First-principles data

Crystal; Space group; System; Functional; Remark; Result
Mg2Hg2S3Se; P3m1; -; mBJ; -; harmonic average of the effective mass of holes over crystal directions 0.502 m_0
BeKSb; P63/mmc; -; DFT (PBE); -; harmonic average of the effective mass of holes over crystal directions 0.283 m_0
α-quartz germanium dioxide; P3221; -; DFT (PBE); doubtful; harmonic average of the effective mass of holes over crystal directions 5.120 m_0
CuCsO2; Cmcm; (001) biaxial strain, ε = +0.75%; TPSS; doubtful; harmonic average of the effective mass of holes over crystal directions 3.837 m_0
AlInN2; P3m1; uniaxial strain ∥ [1-100]: +0.75%; DFT (PBEsol); -; "harmonic average of the effective mass of holes over crystal directions 0.416 m_0; energy relative to the unstrained structure 0.417 meV atom⁻¹; σ_uniaxial (tensile > 0) 1.547 GPa"
Mo2SeS3; -; 2D sheet, uniaxial Δa/a_0 = +1.6%, with a the shortest lattice vector; GFN1-xTB (tight binding); -; "harmonic average of the effective mass of holes over crystal directions 1.288 m_0; energy relative to the unstrained structure 1.880 meV atom⁻¹; 2D uniaxial stress σ (positive in tension) 1.175 N/m"
ZrTiCaSrO6; F-43m; -; DFT (PBE); doubtful; harmonic average of the effective mass of holes over crystal directions 1.250 m_0
Ti3SrBa2O9; P4mm; under biaxial strain of -2.4% in the (001) plane, other dimensions fixed; revPBE; -; "harmonic average of the effective mass of holes over crystal directions 1.323 m_0; energy relative to the unstrained structure 18.18 meV atom⁻¹; average in-plane stress (σ_xx + σ_yy)/2 (tensile > 0) -9.768 GPa"
SnTiSr2O6; Fm-3m; in the Ba2TiSnO6 lattice; DFT (PBEsol); doubtful; harmonic average of the effective mass of holes over crystal directions 1.115 m_0
ZnHg2Pb3Te6; P3m1; -; DFT (PBE); -; harmonic average of the effective mass of holes over crystal directions 0.222 m_0
Al2Mg3N4; C2/c; uniaxial strain ∥ [100]: +2.4%; r2SCAN meta-GGA; doubtful; harmonic average of the effective mass of holes over crystal directions 0.833 m_0
Al4InP5; R3m; -; DFT (PBE); -; harmonic average of the effective mass of holes over crystal directions 0.388 m_0